First-principles data

At the DFT (r2SCAN) level, As_Si at the (211) twin boundary in C11b WSi2 (substitutional at the most compressed Si site, one solute per 0.85 nm²) (remark: not checked against measurements) shows a segregation energy relative to a substitutional site in bulk WSi2 (negative = favorable segregation) of 0.02 eV.